First-principles data

1. neutral Se atom interacting with a neutral Br atom in vacuum, lowest of the calculated electronic states: scalar-relativistic r2SCAN highest occupied orbital energy (1.3 Å apart) -3.52 eV, highest occupied orbital energy (1.4 Å apart) -3.75 eV, highest occupied orbital energy (1.5 Å apart) -4.00 eV, highest occupied orbital energy (1.6 Å apart) -4.25 eV, highest occupied orbital energy (1.8 Å apart) -4.77 eV, highest occupied orbital energy (2 Å apart) -5.24 eV
2. amorphous Ga$_2$O$_3$ (a-Ga$_2$O$_3$), O atom (of a hydroxyl; neighbours Ga at 1.87 Å (which has 4 O), Ga at 1.89 Å (4 O); H at 0.975 Å; 0.98 Å from the defect) at an O vacancy holding two H (charge +2; as one H on metal and a hydroxyl; the missing O was bonded to 3 Ga; nearest metals Ga at 1.8 Å, Ga at 1.9 Å, Ga at 2.4 Å, Ga at 3.1 Å and Ga at 3.5 Å): LAK on r2SCAN geometries (remark: such values missed their lab check; a learned potential made the glass; the sign means little, as η is near 1) quadrupole coupling C_Q of ¹⁷O -5.49 MHz, field-gradient asymmetry η 0.94
3. zinc oxide ZnO, F on the O site next to N on the O site, charge 0, atom: F with 4 Zn at 2.11 to 2.32 Å, part of the defect: DFT-r2SCAN Bader charge of F (ground state) -0.81 e
4. ZnCl$_2$/Cu(111) adsorption system: optB88-vdW//rev-vdW-DF2 (remark: the same calculation in rev-vdW-DF2 missed its lab check; some starts fell apart, so it may be short-lived) adsorption energy (negative if bound) -1.33 eV, formation energy (against Zn(s), HCl(g) and H2(g)) -2.21 eV
5. the gas-phase protolysis BBr3 + CH3OH → BBr2OCH3 + HBr: ωB97M-V//ωB97X-D3(BJ) (remark: this method missed its lab check on activation energies) activation enthalpy at 298 K (from separated reactants, singlet path) 5.8 kJ/mol
6. one Li atom on free-standing monolayer 1H-MoS2 with one S vacancy in the upper face, at 4% biaxial tension, where it lands from below: r2SCAN+rVV10 Bader charge of Li 0.91 e, Hirshfeld moment of Li 0.00 μB, net spin moment 1 μB, shortest Li-S distance 2.40 Å, shortest Li-Mo distance 2.92 Å
7. amorphous SiO$_2$ with 4.1 OH/nm², reaction ethanedithiol → C2H5S2* + H* (by S-H scission, opening one of the surface's Si-O bonds; ethanedithiol = 1,2-ethanedithiol), slab cell with a surface area of 1.45 nm²: rev-vdW-DF2//r2SCAN+rVV10 (remark: not checked against measurements; one patch of a glass that a learned potential made; the slab has a lower form) reaction energy (from the separated reactants to the adsorbed products) -0.36 eV
8. substitutional N on an O site with added H near the amorphous Al$_2$O$_3$/amorphous InGaZn$_4$O$_7$ interface, 6.4 Å from interface 1 on the amorphous InGaZn$_4$O$_7$ side: DFT-HSE06 (remark: one site in one model; its depth differs with its charge; this method missed its lab check) isotropic N-14 hyperfine coupling of the atom with the most spin (charge state +3) 38.5 MHz
9. aqueous conversion of [Ce(NH3)(H2O)8]⁴⁺ (tricapped trigonal prismatic, singlet) to [Ce(NH3)(H2O)7]⁴⁺ (square antiprismatic, singlet), water in the balanced reaction taken as liquid: ωB97M-V/SMD//B3LYP-D4 with 12 explicit outer waters and a learned potential's vibrations (remark: not checked against measurements; unsure by about 10 kJ/mol) standard Gibbs energy change at 25 °C 5.0 kJ/mol
10. Ru(C6H6)(chd) adsorbed on Ru(0001) precovered with 5.0 O per nm², 1.59 nm² cell, chd: 1,3-cyclohexadiene: RPBE//rev-vdW-DF2 (remark: the same calculation in rev-vdW-DF2 missed its lab check on clean surfaces) adsorption energy (negative if bound) 0.46 eV, change in adsorption energy from the clean surface (positive if weaker) 0.27 eV
11. Mo-on-Mo(110) thermal ALD (first pulse: MoH2(C5H4Et)2, second pulse: HCOOH), doses: 10 Pa for 2 s then 100 Pa for 10 s, with 5 s purges: a mean-field microkinetic model on optB88-vdW//rev-vdW-DF2 (worse than guessing on published processes) (remark: this model missed its lab check; the precursor already loosens a ligand as it lands; the model has no sink for the precursor's carbon, so any that stays limits growth; saturation is unsure, as dense layers rebuild the surface; no growth of Mo, with solid C favoured; that may be false, as this functional puts deposition too far uphill; deposition starts late, within 200 more cycles) net Mo growth per cycle (400 °C) 0.00 atoms/nm²
12. gas-phase dissociative ionization e⁻ + SiH2(PMe3) → SiH(PMe3) + H⁺ + 2 e⁻: r2SCAN-D4//ωB97X-D3(BJ) (remark: not checked against measurements) thermochemical threshold energy at 0 K 16.70 eV
13. c-BAs, As-on-B antisite, charge 0, atom: B with 4 As at 2.05 to 2.07 Å, 3.5 Å from the defect: PBEsol ΔSCF on r2SCAN geometries (remark: such values missed their lab check, which had only other elements) core-level B 1s binding-energy shift (relative to the perfect crystal) 0.15 eV
14. the intermediate in the aqueous cleavage of the Si-F bond of Si(OH)3-F by OH⁻, 3 further explicit waters, etchant at 1 mol/L, associative path; at this point: adduct: ωB97M-V/SMD//B3LYP-D4 Si-F Wiberg bond order (bond to the leaving group) 0.46, intrinsic atomic orbital charge on the central Si 1.91 e, intrinsic atomic orbital charge on the leaving F -0.67 e
15. amorphous In-Ga mixed oxide with a molar In-to-Ga ratio of 3:1, In atom (neighbours O at 2.02, 2.11, 2.12 and 2.18 Å; nearest metal Ga at 3.12 Å; 2.41 Å from the defect) at an O vacancy (charge +1; the missing O was bonded to 3 In; nearest metals In at 2.1 Å, In at 2.3 Å, In at 2.4 Å, In at 2.8 Å and Ga at 3.7 Å): HSE06 on r2SCAN geometries (remark: not checked against measurements; a learned potential made the glass; it may ionize in a larger cell; this method's Ga and In couplings were 30 to 70% too small in two measured radicals; the isotropic part lacks core polarization; this form is never the stable one in HSE06) isotropic ¹¹⁵In hyperfine coupling 415 MHz, principal ¹¹⁵In hyperfine value (smallest in size) 403 MHz, principal ¹¹⁵In hyperfine value (middle in size) 405 MHz, principal ¹¹⁵In hyperfine value (largest in size) 436 MHz
16. monolayer H-MoTe2 on a polar monolayer of α-In2Se3, 2×2 on √3×√3 cells, rotated by 30°, the polar layer strained to fit, as the polar layer's dipole switches from away from H-MoTe2 to toward it: optB86b-vdW (remark: not checked against measurements; rough, as the gap is nearly or fully closed) change in energy 1.71 meV/Å², change in the conduction band offset (H-MoTe2's edge minus the polar layer's) -0.802 eV, change in the mean electrostatic potential at H-MoTe2's atoms relative to the polar layer's 0.783 V
17. Si substituting for Co at the coincidence interface of B20 CoSi(001) with two sheets of graphene, a single antisite per 0.77 nm², commensurate at 4:15 surface unit cells, relative rotation 15°, graphene under 0.8% and -3% strain: RPBE+D4 (remark: not checked against measurements; an idealized interface, with no sites tried inside the graphene; the interface was relaxed in a higher electronic state) segregation energy from a substitutional site in bulk CoSi (negative if bound) (most stable site) -2.39 eV
18. gas-phase dissociative electron attachment e⁻ + CH2NH2 → CH2=NH + H⁻, parent molecule: aminomethyl radical: r2SCAN-D4//ωB97X-D3(BJ) (remark: not checked against measurements) thermochemical threshold energy at 0 K 1.12 eV
19. gaseous W(NtBu)2H2: PBE0-D3(BJ) dipole moment 1.85 D, HOMO energy -7.20 eV, computed HOMO-LUMO gap 5.22 eV, zero-point energy 703.5 kJ/mol, standard entropy at 298 K 512 J/(mol K), harmonic wavenumber of the strongest infrared band 1302 cm-1
20. Mn diffusion along the coincidence interface of Cu(111) with Si-terminated 3C-SiC(111), 13:9 supercell match, relative rotation 13.9°, with the strain (-1.4% and -1.4%) applied to SiC: RPBE (remark: the same calculation in r2SCAN missed its lab check; an idealized interface) segregation energy from its most stable site in bulk Cu (negative if bound) -0.30 eV
21. cubic Sc-Ni-Ga compound ScNi$_2$Ga in Fm$\bar{3}$m: RPBE + Boltzmann transport with electron-phonon scattering (remark: the same calculation in r2SCAN missed its lab check on Hall coefficients for a constant mean free path) ordinary weak-field Hall coefficient at 295 K (negative if electron-like) 0.996 ×10⁻¹⁰ m³/C, phonon-limited Hall mobility at 295 K 4.7 cm²/(V s)
22. one Ni atom filling a single Si vacancy in the top atomic layer of the Si-terminated (110) facet of Mo$_3$Si: BEEF-vdW on rescaled rev-vdW-DF2 geometries (remark: the same calculation in rev-vdW-DF2 missed its lab check on pure metals) substitution energy (Ni taken from ferromagnetic solid Ni, Si returned to solid Si) 1.76 eV, segregation energy (from the like site 3.2 Å deep, negative if this site is favored) 0.64 eV
23. the reaction SiH3N(C(CH3)(NCH(CH3)2))(CH(CH3)2)* → iPr-amd* + SiH3* on Co(0001), iPr-amd: N,N'-diisopropylacetamidinate: RPBE//rev-vdW-DF2 (remark: the path may rise further; it probably has a faster way to split; only an estimate, as no saddle converged; further bonds break past the saddle; the reactant is unbound in this method, so this means little) activation barrier from the adsorbed reactant 0.92 eV
24. cubic Ni-Al compound NiAl in Pm$\bar{3}$m, free-standing (111) slab, 1.07 nm thick,, 13 atomic planes, Al termination on each side, ordered H adsorption on the top surface at 7.1 atoms nm⁻², [10$\bar{1}$] transport at 300 K: PBEsol on rescaled r2SCAN geometries (remark: not checked against measurements) ballistic conductance per width 10.6 G₀/nm, ballistic conductance per cross-sectional area 0.766 ×10¹⁵ S/m², ratio to the bulk's ballistic conductance per area 0.743, ratio to the bulk's conductivity (at the same constant relaxation time) 0.551, ratio to the clean film's ballistic conductance (along the same crystal direction) 1.12
25. nitrogen substituting for oxygen in amorphous gallium zinc oxide with Ga:Zn = 5:1, O site with O–Ga bonds of 1.87, 1.93 and 1.95 Å before defect formation, ε$_F$ at the CBM, μ = ½E(N$_2$) and ½E(O$_2$): HSE06 (relaxed in HSE06) (remark: a learned potential made the glass; not checked against measurements, and a related check on crystals missed; one site in one model) formation energy (charge +1) 6.12 eV, formation energy (charge 0) 4.71 eV, formation energy (charge -1) 3.26 eV
26. gas-phase electron-impact dissociative ionization VBr$_3$ + e⁻ → Br⁺ + VBr$_2$ + 2e⁻: r2SCAN-D4//ωB97X-D3(BJ) (remark: not checked against measurements) thermochemical threshold energy at 0 K 14.96 eV
27. S substituting for Al at the Σ3 (111)[1-10] symmetric tilt grain boundary in CsCl-type IrAl, one solute atom per 0.62 nm²: DFT-PBEsol (remark: not checked against measurements) segregation energy from a substitutional site in bulk IrAl (negative if bound) (most stable site) -1.71 eV
28. In-Ga-Zn oxide (amorphous, 2:1:2 metal atomic ratio), O atom (of a hydroxyl; neighbours In at 2.16 Å (which has 6 O), In at 2.31 Å (6 O); H at 0.969 Å; 0.97 Å from the defect) at interstitial H (charge +1; as a hydroxyl; nearest metals In at 2.6 Å, In at 2.7 Å, Zn at 2.7 Å, Zn at 2.8 Å and Zn at 3.0 Å): LAK ΔSCF on r2SCAN geometries (remark: a learned potential made the glass; without the cell's charged background, about 0.2 eV higher per unit of positive charge) core-level O 1s binding-energy shift (relative to its element's mean in the defect-free film) 1.45 eV
29. the aqueous cleavage of the Si-H bond of SiH(SiH3)2-H (a cluster model of silicon) by HF2⁻, 2 further explicit waters, etchant at 1 mol/L, associative path: ωB97M-V/SMD//B3LYP-D4 (remark: this method missed its lab check; the change with temperature is unreliable) Gibbs energy barrier at 80 °C (largest rise from the reactants or any minimum reached first) 85.3 kJ/mol, log10 of the Eyring rate per bond in s⁻¹ (80 °C, 1 mol/L of etchant) 0.2
30. (111)-oriented CoSi$_2$ with a bare surface ending in the atomic planes Si, Co, Si, surface Co atom (bonded to 7 Si, and to S of the adsorbate; 0.7 Å below the adsorbate-free surface's top heavy atom) beside reacted COS (split into CO (on Co) and S (on Co and Si)), θ = 0.91 nm⁻²: PBEsol ΔSCF on r2SCAN+rVV10 geometries (remark: its lab check passed, but had no case like this; its calibration, in a metal, may not carry over; other products may be lower) core-level Co 2p3/2 binding energy (from the Fermi level, calibrated to one measured line) 778.36 eV
31. gaseous SbH2(OMe), name: dihydrido(methoxo)antimony: ωB97M-V//ωB97X-D3(BJ) change in the cation's energy on relaxing from the neutral's geometry -0.87 eV
32. atomic F adsorbed on Si0.5Ge0.5(100)-(2×1), with one H on each dimer atom, coverage 0.82 per nm²: r2SCAN+rVV10 (remark: one random arrangement of the alloy; a bond of the surface opens) deformation energy of the surface 2.16 eV, interaction energy of the deformed adsorbate and surface -6.08 eV, nonlocal dispersion term of the adsorption energy -0.06 eV, zero-point energy change on adsorption 0.06 eV, highest harmonic wavenumber of the adsorbate 817 cm-1